DFT results

Crystal; Symmetry; Case; Method; Remark; a_iso(²⁷Al) [MHz]; ²⁷Al anisotropic hyperfine constant b (A∥ = a + 2b) [MHz]
α-Al2O3; R-3c; Hf incorporated on the Al sublattice complexed with an O vacancy (Hf_Al–V_O), charge -1, spin 1, about C1 symmetry, nucleus: Al with 5 O at 1.83 to 2.07 Å, 2.65 Å from the atom with the most spin, mean of 2 alike; hybrid DFT (HSE06); "the ground state is unsure; the isotropic part lacks core polarization"; 151; 8.50
AlN; -; C incorporated on the N sublattice complexed with Ca incorporated on the Al sublattice (C_N–Ca_Al), charge -1, spin 1/2, about C3v symmetry, nucleus: Al with 3 N at 1.89 to 1.90 Å and 1 C at 1.92 Å, 1.92 Å from the atom with the most spin, mean of 3 alike; PBEsol on HSE06 geometries; the isotropic part lacks core polarization; -27.4; 1.11